1. Al adatom on the Al/Lu-terminated L1_2 Al₃Lu(100) surface, bulk-terminated, minimum-surface-energy termination: RPBE (remark: not checked against measurements) effective formation energy at 300 °C relative to the stoichiometric bulk crystal 0.99 eV
2. Al3V (space group I4/mmm), Al vacancy, D022 structure: r²SCAN (remark: this method missed its lab check on diffusion in compounds; uses lower magnetic states in which it wasn't relaxed) effective defect formation energy in the stoichiometric compound at 300 °C 1.96 eV
3. ZrAl (space group Cmcm, no. 63), native zirconium interstitial: GGA-PBEsol (remark: not checked against measurements; its lowest form is Zr on Al's site plus Al interstitial) effective defect formation energy in the stoichiometric compound at 300 °C 3.33 eV, pair binding energy for Zr on Al's site and Al interstitial (positive = bound) 0.34 eV
4. adatom of palladium on the Pd-terminated (112̄0) facet of Pd₂Si in the Fe₂P structure, bulk-terminated, minimum-surface-energy termination: GGA-PBEsol (remark: not checked against measurements; this ideal face wouldn't be stable in equilibrium; the crystal distorts easily, so it may depend on the cell) effective formation energy at 300 °C relative to the stoichiometric bulk crystal 0.04 eV
5. Al3Zr (space group I4/mmm), Zr on Al's site paired with one Al vacancy, D023 structure: RPBE (remark: the same calculation in r2SCAN missed its lab check on diffusion in compounds) effective defect formation energy in the stoichiometric compound at 300 °C 2.70 eV
6. Si adatom on Hf₂Si(110) (CuAl₂-type, Hf-terminated), surface atoms displaced to the lowest-energy structure found in the as-cut cell: GGA-PBEsol (remark: not checked against measurements; this form of the face wouldn't be stable in equilibrium) effective formation energy at 300 °C relative to the stoichiometric bulk crystal 0.29 eV
7. Ni vacancy on Ni/Si-terminated fluorite NiSi2(331), bulk-terminated, minimum-surface-energy termination: RPBE (remark: not checked against measurements; its lowest form is Si vacancy plus Si on Ni's site; which defect holds an off-stoichiometry is unsure; this ideal face wouldn't be stable in equilibrium) effective formation energy at 300 °C relative to the stoichiometric bulk crystal 0.03 eV
8. Zr₄Al₃ (space group P6/mmm, no. 191), native zirconium interstitial: RPBE (remark: not checked against measurements; its lowest form is Zr on Al's site plus Al interstitial) effective defect formation energy in the stoichiometric compound at 300 °C 4.56 eV, pair binding energy for Zr on Al's site and Al interstitial (positive = bound) 0.81 eV